Calculated properties

Within r2SCAN on HSE06 geometries, an Ir-for-Si substitution in quartz (SiO₂) (space group P3₂21) (charge +2, spin 1/2, about C2 symmetry, nucleus: Ir with 4 O at 1.77 to 1.80 Å, part of the defect and with the most spin) (remark: transition-metal guests' couplings missed their lab check; the orbital term is left out, and may be large; the isotropic part lacks core polarization; in a test radical the isotropic part was over 25% off the all-electron value) is found to have an axial ¹⁹³Ir hyperfine coupling b (A∥ = a + 2b) of -14.8 MHz.